{"compound": "orthorhombic VNiO4", "space_group": "Imma", "system": "+2.4% biaxial strain in the (001) plane, other dimensions held", "method": "GGA-PBEsol", "remark": "doubtful", "E_strained − E_unstrained [meV per atom]": 17.43, "mean biaxial stress (tension positive) [GPa]": 12.27}
{"compound": "rhombohedral HfBi2BaO6", "space_group": "R3", "system": "+2.25% shear strain between [0001] and [1-100]", "method": "GGA-PBEsol", "remark": "doubtful", "directionally averaged hole effective mass (harmonic mean) [m_0]": 1.788}
{"compound": "tetragonal ordered Hg0.4Zn0.6Te", "space_group": "I-4m2", "system": "+3% biaxial strain in the (001) plane", "method": "SevenNet-l3i5 (machine-learned potential)", "atomic volume [Å3/atom]": 32.9}
{"compound": "orthorhombic MnMg3O4", "space_group": "Cmmm", "method": "LDA+U", "highest spin moment of any atom [μB]": 4.558}